aqueous scission of the Si-Si bond in SiH-Si by OH⁻ together with N(CH3)4⁺ at the corner of a 10-atom silicon cage terminated with H, a cluster model of Si (111), 3 further explicit waters, etchant at 1 mol/L, its parts already together, associative path; PBE0-D3(BJ)/SMD//B3LYP-D4 (remark: this method missed its lab check); Gibbs energy of activation at 25 °C taken as the largest increase from the reactants or any preceding minimum 52.3 kJ mol⁻¹; log10 of the pseudo-first-order Eyring rate constant per bond in s⁻¹ at 25 °C and 1 mol/L preassociated etchant 3.6
Si-Si bond oxidation of SiF3-Si(SiH3)2GeH3 (SiGe cluster model) by HO2⁻ in aqueous solution, 3 further explicit waters, etchant at 1 mol/L, multistep oxidation; r²SCAN-D4/SMD//B3LYP-D4 (remark: this method missed its lab check); Gibbs energy of activation at 25 °C taken as the largest increase from the reactants or any preceding minimum 24.0 kJ mol⁻¹; log10 of the pseudo-first-order Eyring rate constant per bond in s⁻¹ at 25 °C and 1 mol/L etchant 8.6
Ge–Si bond scission in Ge(SiH3)3-SiH3, a molecular model of SiGe, via acidic hydrolysis with H3O⁺ in water, 3 further explicit waters, etchant at 1 mol/L, an alternative to the lowest path found, direct path with no adduct; LC-ωPBE-D3(BJ)/SMD//B3LYP-D4 (remark: this method missed its lab check; ωB97M-V's barriers for Ge and SiGe are far above those from measured etch rates); Gibbs energy of activation at 25 °C taken as the largest increase from the reactants or any preceding minimum 216.3 kJ mol⁻¹
H2O2 cleavage of the In-N bond in InF2(H2O)-NHIn(OH)2(H2O), a cluster model of InN, in aqueous solution, with the O-O bond of H2O2 left intact, 3 further explicit waters, etchant at 1 mol/L, an alternative to the lowest path found, a path on which the metal first binds the new group; r²SCAN-D4/SMD//B3LYP-D4 (remark: this method missed its lab check; the metal has fewer neighbors than in many solids, so may react far more easily than its film; the metal may hold too few waters; ωB97M-V's barriers on metals are below measured ones; forms with a further bridge, which can be much lower, were left out); Gibbs energy of activation at 25 °C taken as the largest increase from the reactants or any preceding minimum 65.4 kJ mol⁻¹
Zr-O bond breaking by F⁻(aq) in ZrO2 modeled as a Zr(OH)3-OZr(OH)3 cluster, 4 further explicit waters, etchant at 1 mol/L, a path on which the metal first binds the new group; LC-ωPBE-D3(BJ)/SMD//B3LYP-D4 (remark: this method missed its lab check; the metal has fewer neighbors than in many solids, so may react far more easily than its film; the metal may hold too few waters; ωB97M-V's barriers on metals are below measured ones; forms with a further bridge, which can be much lower, were left out); Gibbs energy of activation at 25 °C taken as the largest increase from the reactants or any preceding minimum 53.2 kJ mol⁻¹; log10 of the pseudo-first-order Eyring rate constant per bond in s⁻¹ at 25 °C and 1 mol/L etchant 3.5
oxidation of the Ge–H bond in the Ge cluster model Ge(GeH3)F2-H by peracetic acid in aqueous solution, 3 further explicit waters, etchant at 1 mol/L, an alternative to the lowest path found, one-step oxidation; LC-ωPBE-D3(BJ)/SMD//B3LYP-D4 (remark: this method missed its lab check; ωB97M-V's barriers for Ge and SiGe are far above those from measured etch rates); Gibbs energy of activation at 25 °C taken as the largest increase from the reactants or any preceding minimum 162.3 kJ mol⁻¹
aqueous-phase scission of the indium–arsenic bond in In(OH)2(H2O)-AsH2 (a molecular model for InAs) by the OH⁻ ion, 1 further explicit water, etchant at 1 mol/L, an alternative to the lowest path found, hydrolysis; r²SCAN-D4/SMD//B3LYP-D4 (remark: this method missed its lab check; the metal has fewer neighbors than in many solids, so may react far more easily than its film; the metal may hold too few waters; with so few waters the barrier may be far off; ωB97M-V's barriers on metals are below measured ones); Gibbs energy of activation at 25 °C taken as the largest increase from the reactants or any preceding minimum 102.8 kJ mol⁻¹
oxidation by aqueous HOCl of the Si–Si bond in silicon modeled as a Si(SiH3)(OH)2–SiH3 cluster, 3 further explicit waters, etchant at 1 mol/L, an alternative to the lowest path found, multistep oxidation; PBE0-D3(BJ)/SMD//B3LYP-D4 (remark: this method missed its lab check; only the oxidant's O transfer was searched, and its Cl transfer may be much faster); Gibbs energy of activation at 25 °C taken as the largest increase from the reactants or any preceding minimum 73.7 kJ mol⁻¹
oxidation by aqueous HO2⁻ of the Si–H bond in silicon modeled as a Si(SiH3)3–H cluster, 6 further explicit waters, etchant at 1 mol/L, one-step oxidation; LC-ωPBE-D3(BJ)/SMD//B3LYP-D4 (remark: this method missed its lab check); Gibbs energy of activation at 25 °C taken as the largest increase from the reactants or any preceding minimum 131.9 kJ mol⁻¹; log10 of the pseudo-first-order Eyring rate constant per bond in s⁻¹ at 25 °C and 1 mol/L etchant -10.3
aqueous reaction Si(NH2)3-NH2 + OH⁻ (Si–N scission, SiN_x cluster model), 2 further explicit waters, etchant at 1 mol/L, associative path; DLPNO-CCSD(T)/CBS//B3LYP-D4 plus ωB97M-V/SMD solvation (remark: this method missed its lab check; ωB97M-V's Si-N barriers are far below those from measured etch rates); Gibbs energy of activation at 25 °C taken as the largest increase from the reactants or any preceding minimum 73.7 kJ mol⁻¹; log10 of the pseudo-first-order Eyring rate constant per bond in s⁻¹ at 25 °C and 1 mol/L etchant -0.1
Si-N bond breaking by F⁻(aq) in SiCN modeled as a SiF3-NHCH3 cluster, 3 further explicit waters, etchant at 1 mol/L, an alternative to the lowest path found, associative path; PBE0-D3(BJ)/SMD//B3LYP-D4 (remark: this method missed its lab check; ωB97M-V's Si-N barriers are far below those from measured etch rates); Gibbs energy of activation at 25 °C taken as the largest increase from the reactants or any preceding minimum 43.4 kJ mol⁻¹
the aqueous cleavage of the Si-F bond of Si(SiH3)3-F (a cluster model of silicon after a halogen's etch) by water, 4 further explicit waters, in pure water, associative path; PBE0-D3(BJ)/SMD//B3LYP-D4 (remark: this method missed its lab check); Gibbs energy of activation at 25 °C taken as the largest increase from the reactants or any preceding minimum 75.1 kJ mol⁻¹; log10(k_Eyring/s⁻¹) per bond at 25 °C in pure water -0.4
Sc–O bond cleavage in ScF2(H2O)-OSc(OH)2(H2O) (a cluster model of Sc2O3) by H2O2 in aqueous solution with the reagent's O–O bond left intact, 3 further explicit waters, etchant at 1 mol/L, an alternative to the lowest path found, a path on which the metal first binds the new group; PBE0-D3(BJ)/SMD//B3LYP-D4 (remark: this method missed its lab check; the metal has fewer neighbors than in many solids, so may react far more easily than its film; the metal may hold too few waters; ωB97M-V's barriers on metals are below measured ones; forms with a further bridge, which can be much lower, were left out); Gibbs energy of activation at 25 °C taken as the largest increase from the reactants or any preceding minimum 47.3 kJ mol⁻¹
aqueous reaction in which a water molecule, assisted by H3PO4, cleaves the Ge-H bond of GeH3-H, 3 further explicit waters, etchant at 1 mol/L, direct path with no adduct; r²SCAN-D4/SMD//B3LYP-D4 (remark: this method missed its lab check; ωB97M-V's barriers for Ge and SiGe are far above those from measured etch rates); Gibbs energy of activation at 25 °C taken as the largest increase from the reactants or any preceding minimum 149.4 kJ mol⁻¹; log10 of the pseudo-first-order Eyring rate constant per bond in s⁻¹ at 25 °C and 1 mol/L etchant -13.4
aqueous cleavage of the Si-N bond of the silicon oxynitride cluster model Si(OSiH3)(NH2)2-NHSiH3 by HF2⁻ with NH4⁺, 3 further explicit waters, etchant at 1 mol/L, its parts already together, associative path; LC-ωPBE-D3(BJ)/SMD//B3LYP-D4 (remark: this method missed its lab check; probably overstates the barrier, as another protonated group would leave first; another path, with a much lower barrier, may be taken instead; ωB97M-V's Si-N barriers are far below those from measured etch rates); Gibbs energy of activation at 25 °C taken as the largest increase from the reactants or any preceding minimum 63.2 kJ mol⁻¹; log10 of the pseudo-first-order Eyring rate constant per bond in s⁻¹ at 25 °C and 1 mol/L preassociated etchant 1.7
reaction of HF with Hf(OH)3–OHf(OH)3 (model compound for HfO2) that cleaves the Hf–O linkage in aqueous solution, 4 further explicit waters, etchant at 1 mol/L, an alternative to the lowest path found, a path on which the metal first binds the new group; ωB97M-V/C-PCM//B3LYP-D4 (remark: this method missed its lab check; the metal has fewer neighbors than in many solids, so may react far more easily than its film; the metal may hold too few waters; ωB97M-V's barriers on metals are below measured ones; forms with a further bridge, which can be much lower, were left out); Gibbs energy of activation at 25 °C taken as the largest increase from the reactants or any preceding minimum 55.3 kJ mol⁻¹
Br2 oxidation of the Si–H bond in Si(OSiH3)3-H in water (cluster model of native oxide on Si), 3 further explicit waters, etchant at 1 mol/L, one-step oxidation; r²SCAN-D4/SMD//B3LYP-D4 (remark: this method missed its lab check); Gibbs energy of activation at 25 °C taken as the largest increase from the reactants or any preceding minimum 56.9 kJ mol⁻¹; log10 of the pseudo-first-order Eyring rate constant per bond in s⁻¹ at 25 °C and 1 mol/L etchant 2.8
Si(SiH3)2F-SiH3 + OH⁻ + N(CH3)4⁺ (aqueous Si–Si cleavage, Si cluster model), 3 further explicit waters, etchant at 1 mol/L, its parts already together, associative path; ωB97M-V/SMD//B3LYP-D4 (remark: this method missed its lab check); Gibbs energy of activation at 25 °C taken as the largest increase from the reactants or any preceding minimum 25.6 kJ mol⁻¹; log10 of the pseudo-first-order Eyring rate constant per bond in s⁻¹ at 25 °C and 1 mol/L preassociated etchant 8.3
reaction of HF with Si(OH)2F–OSi(OH)3 (model compound for SiO2) that cleaves the Si–O linkage in aqueous solution, no further explicit waters, etchant at 1 mol/L, associative path; r²SCAN-D4/SMD//B3LYP-D4 (remark: this method missed its lab check); Gibbs energy of activation at 25 °C taken as the largest increase from the reactants or any preceding minimum 87.2 kJ mol⁻¹; log10 of the pseudo-first-order Eyring rate constant per bond in s⁻¹ at 25 °C and 1 mol/L etchant -2.5
reaction of HF with Sc(OH)F(H2O)–OSc(OH)2(H2O) (model compound for Sc2O3) that cleaves the Sc–O linkage in aqueous solution, 3 further explicit waters, etchant at 1 mol/L, a path on which the metal first binds the new group; PBE0-D3(BJ)/SMD//B3LYP-D4 (remark: this method missed its lab check; the metal has fewer neighbors than in many solids, so may react far more easily than its film; the metal may hold too few waters; ωB97M-V's barriers on metals are below measured ones; forms with a further bridge, which can be much lower, were left out); Gibbs energy of activation at 25 °C taken as the largest increase from the reactants or any preceding minimum 39.8 kJ mol⁻¹; log10 of the pseudo-first-order Eyring rate constant per bond in s⁻¹ at 25 °C and 1 mol/L etchant 5.8
HF-mediated oxidation of the Ge-H linkage of cluster Ge(GeH3)3-H (Ge model) by H2O2 in H2O, 3 further explicit waters, etchant at 1 mol/L, its parts already together, one-step oxidation; LC-ωPBE-D3(BJ)/SMD//B3LYP-D4 (remark: this method missed its lab check; B3LYP-D4 and ωB97M-V disagree, so the saddle may be misplaced; ωB97M-V's barriers for Ge and SiGe are far above those from measured etch rates); Gibbs energy of activation at 25 °C taken as the largest increase from the reactants or any preceding minimum 157.4 kJ mol⁻¹; log10 of the pseudo-first-order Eyring rate constant per bond in s⁻¹ at 25 °C and 1 mol/L preassociated etchant -14.8
aqueous oxidation of the Si-Si bond of SiH(OH)-SiH2 in the ring SiH(OH)(SiH2)5 (a cluster model of amorphous silicon) by peracetic acid, 3 further explicit waters, etchant at 1 mol/L, multistep oxidation; LC-ωPBE-D3(BJ)/SMD//B3LYP-D4 (remark: this method missed its lab check); Gibbs energy of activation at 25 °C taken as the largest increase from the reactants or any preceding minimum 94.0 kJ mol⁻¹; log10 of the pseudo-first-order Eyring rate constant per bond in s⁻¹ at 25 °C and 1 mol/L etchant -3.7
Mo-O cleavage by aqueous HO2⁻ (O-O bond preserved) in a MoO2(OH)-OMoO2OH cluster representing MoO3, 3 further explicit waters, etchant at 1 mol/L, a path on which the metal first binds the new group; ωB97M-V/SMD//B3LYP-D4 (remark: this method missed its lab check; the metal has fewer neighbors than in many solids, so may react far more easily than its film; the metal may hold too few waters; ωB97M-V's barriers on metals are below measured ones; forms with a further bridge, which can be much lower, were left out); Gibbs energy of activation at 25 °C taken as the largest increase from the reactants or any preceding minimum 50.6 kJ mol⁻¹; log10 of the pseudo-first-order Eyring rate constant per bond in s⁻¹ at 25 °C and 1 mol/L etchant 3.9
aqueous oxidation of the Si-H bond of SiF3-H by H2O2 with F⁻, 3 further explicit waters, etchant at 1 mol/L, its parts already together, multistep oxidation; LC-ωPBE-D3(BJ)/SMD//B3LYP-D4 (remark: this method missed its lab check); Gibbs free energy of activation ΔG‡ at 25 °C for the greatest climb from the reactants or any previously reached minimum (whether or not on the path) 92.1 kJ mol⁻¹; log10 of the pseudo-first-order Eyring rate constant per bond in s⁻¹ at 25 °C and 1 mol/L preassociated etchant -3.3
Si–F bond scission by OH⁻(aq) in the Si(SiH3)3–F cluster representing a halogen-etched Si surface, 6 further explicit waters, etchant at 1 mol/L, associative path; r²SCAN-D4/SMD//B3LYP-D4 (remark: this method missed its lab check); Gibbs energy of activation at 25 °C taken as the largest increase from the reactants or any preceding minimum 11.6 kJ mol⁻¹; log10 of the pseudo-first-order Eyring rate constant per bond in s⁻¹ at 25 °C and 1 mol/L etchant 10.8
hydrolysis of the Si–O bond in the SiO2 cluster model Si(OSiH3)(OH)2-OSiH3 by H2O in aqueous solution, 1 further explicit water, in pure water, associative path; ωB97M-V/SMD//B3LYP-D4 (remark: this method missed its lab check); Gibbs energy of activation at 25 °C taken as the largest increase from the reactants or any preceding minimum 112.3 kJ mol⁻¹; log10(k_Eyring/s⁻¹) per bond at 25 °C in pure water -6.9
the aqueous cleavage of the Ge-Si bond of GeH2F-SiH3 (a cluster model of SiGe) by HF2⁻, 3 further explicit waters, etchant at 1 mol/L, an alternative to the lowest path found, direct path with no adduct; ωB97M-V/SMD//B3LYP-D4 (remark: this method missed its lab check; ωB97M-V's barriers for Ge and SiGe are far above those from measured etch rates); Gibbs energy of activation at 25 °C taken as the largest increase from the reactants or any preceding minimum 151.5 kJ mol⁻¹
aqueous cleavage of the Si-O bond of Si(SiH3)3-OH (a cluster model of silicon) by acid hydrolysis with H3O⁺, 3 further explicit waters, etchant at 1 mol/L, associative path; r²SCAN-D4/SMD//B3LYP-D4 (remark: this method missed its lab check; rough, as its top isn't a saddle; probably too high, as the hydronium must stay beside the bond); Gibbs energy of activation at 25 °C taken as the largest increase from the reactants or any preceding minimum 81.0 kJ mol⁻¹; log10 of the pseudo-first-order Eyring rate constant per bond in s⁻¹ at 25 °C and 1 mol/L etchant -1.4
cleavage of the Si-H bond of SiH2(GeH3)-H (a cluster model of SiGe) by HF with H3O⁺ in aqueous solution, 3 further explicit waters, etchant at 1 mol/L, its parts already together, direct path with no adduct; r²SCAN-D4/SMD//B3LYP-D4 (remark: this method missed its lab check); Gibbs energy of activation at 25 °C taken as the largest increase from the reactants or any preceding minimum 86.5 kJ mol⁻¹; log10 of the pseudo-first-order Eyring rate constant per bond in s⁻¹ at 25 °C and 1 mol/L preassociated etchant -2.4
the aqueous cleavage of the Si-N bond of Si(OSiH3)2(NH2)-NHSiH3 (a cluster model of silicon oxynitride) by HF with HCl, 3 further explicit waters, etchant at 1 mol/L, its parts already together, an alternative to the lowest path found, associative path; ωB97M-V/SMD//B3LYP-D4 (remark: this method missed its lab check; ωB97M-V's Si-N barriers are far below those from measured etch rates); Gibbs energy of activation at 25 °C taken as the largest increase from the reactants or any preceding minimum 50.3 kJ mol⁻¹
aqueous-phase oxidation of the germanium–silicon bond in GeH(SiH3)(OH)-SiH3 (a model cluster for SiGe) using H2O2 as the oxidant along with HCl, 3 further explicit waters, etchant at 1 mol/L, its parts already together, an alternative to the lowest path found, multistep oxidation; r²SCAN-D4/SMD//B3LYP-D4 (remark: this method missed its lab check; ωB97M-V's barriers for Ge and SiGe are far above those from measured etch rates); Gibbs energy of activation at 25 °C taken as the largest increase from the reactants or any preceding minimum 65.9 kJ mol⁻¹
aqueous-phase H2SO5 oxidation of the Si-Si bond in Si(OH)2-Si on a silicon (100) surface modeled by an edge of a ten-atom silicon cage with H termination, 3 further explicit waters, etchant at 1 mol/L, its parts already together, multistep oxidation; ωB97M-V/C-PCM//B3LYP-D4 (remark: this method missed its lab check); Gibbs energy of activation at 25 °C taken as the largest increase from the reactants or any preceding minimum 86.5 kJ mol⁻¹; log10 of the pseudo-first-order Eyring rate constant per bond in s⁻¹ at 25 °C and 1 mol/L preassociated etchant -2.4